{"formula": "periclase (magnesium monoxide)", "case": "pair made of a sodium atom occupying a magnesium lattice site and a titanium atom occupying a magnesium lattice site, charge 0, spin 1/2, about Cs symmetry, nucleus: Mg with 6 O at 2.08 to 2.13 Å, 2.98 Å from the atom with the most spin, mean of 2 alike", "xc": "r²SCAN on HSE06 geometries", "magnesium-25 quadrupole coupling constant eQV_zz/h [MHz]": -1.65, "∫(ρ↑ − ρ↓) dV over the atom's Voronoi cell [electrons]": 0.003}